First-principles data

clean C54 TiSi2(001) surface, surface Ti atom (bonded to 8 Si, and to S of the adsorbate; level with the adsorbate-free surface's top heavy atom) beside intact adsorbed BuSH, coverage 0.64 per nm² by r2SCAN+rVV10 (remark: the thin slab distorts; the surface is metastable, as it has a lower form) → length of the shortest titanium–silicon bond 2.56 Å, longest Ti-Si bond distance 2.90 Å, length of the Ti-S bond to the adsorbed species 2.57 Å